| formula | space group | method | maximum directional lattice thermal conductivity at 300 K from the Boltzmann transport equation with r2SCAN [W/mK] |
|---|---|---|---|
| BaTa2O6 | Pbam | r²SCAN | 9.11 |
| BiCdO$_3$ (bismuth cadmium oxide) | R3 | r²SCAN | 3.08 |
| ThNCl | P4/nmm | r²SCAN | 11.01 |
| YAlSe3 | Pm | r²SCAN | 2.87 |